G0W0@HSE06 with spin-orbit coupling predicts that yttrium(III) telluride (P-4m2, no. 115) has an inversion energy by G0W0 (negative if inverted) of 0.90 eV and a margin of the class by G0W0 of 0.90 eV.
G0W0@HSE06 with spin-orbit coupling predicts that calcium hexaboride (Pm-3m, no. 221) has an inversion energy by G0W0 (negative if inverted) of 0.86 eV and a margin of the class by G0W0 of 0.86 eV.
G0W0@HSE06 with spin-orbit coupling gives CaGeSBr (P-3m1) an inversion energy by G0W0 (negative if inverted) of 0.86 eV and a margin of the class by G0W0 of 0.86 eV.